When Ag substituting for Mg in MgGeAs2 (I-42d) (1 in 10) is calculated with PET-OMAD-S (machine-learned potential), the substitution energy is 1.45 eV.